Calculations on 1T-palladium ditelluride (+1% biaxial strain in the (0001) plane) with DFT (LDA) yield a density of states within about 0.2 eV of the Fermi level of 0.504 states/eV per atom.
With SCAN, we obtain for Ni2GeSi [Pmn21] a density of states within about 0.2 eV of the Fermi level of 0.269 states/eV per atom.